DFT results

| compound | symmetry | case | method | remark | surface energy [J/m2] |
|---|---|---|---|---|---|
| Ba₃Mg₂(110) | P4/mmm, #123 | 6.0 Å film | DFT-HSE06 | doubtful: it includes the strain energy of another functional's geometry | 0.36 |
| LaRu₂B₂(010) | Fddd, #70 | 9.1 Å film | vdW-DF2 | doubtful: it includes the strain energy of another functional's geometry | 1.48 |
| Zr2VTe4 | C2/m | (001) surface, 12.1 Å film | PET-OMat-S (machine-learned potential) | - | 0.97 |
| MnAgAl2 | P4/mmm | (110) surface, 3.9 Å film | r2SCAN+SOC | - | 1.35 |
| HfTiGe(10-10) | P-62m, #189 | 6.1 Å film | PET-OMat-S (machine-learned potential) | - | 2.02 |
| gallium orthotantalate(100) | C2/m, #12 | 18.0 Å film | MACE-MPA-0 (machine-learned potential) | - | 1.52 |
| PbCdOCl2 | P21/c | (010) surface, 6.0 Å film | BEEF-vdW | doubtful: it includes the strain energy of another functional's geometry | 0.18 |
| IrCuZnGa | I-4m2 | (100) surface, 7.6 Å film | DFT-r2SCAN | - | 1.59 |
| Pd₂AuBi(110) | Fm-3m, #225 | 4.6 Å film | DFT-r2SCAN | - | 0.83 |
| TiAlNb₂C₄(010) | C2/m, #12 | 7.7 Å film | DFT-HSE06 | doubtful: it includes the strain energy of another functional's geometry | 3.47 |
| LiCrGe2O6 | C2/c | (001) surface, 10.2 Å film | PBEsol+U | doubtful: it includes the strain energy of another functional's geometry | 1.16 |
| W₂Mo₂Co(010) | Cm, #8 | 4.7 Å film | EAM (force field) | - | 2.65 |
| Ta₅Mo₄Pt(101) | P4/mmm, #123 | 12.6 Å film | HISS | doubtful: it includes the strain energy of another functional's geometry | 3.41 |
| UPt(001) | Cmcm, #63 | 7.9 Å film | DFT (LDA) | - | 1.86 |
| TiMoSi(001) | Pnma, #62 | 16.1 Å film | DFT-PBEsol | - | 2.63 |
| TaNb₂Ru₅(100) | Pbam, #55 | 13.5 Å film | DFT-HSE06 | doubtful: it includes the strain energy of another functional's geometry | 3.16 |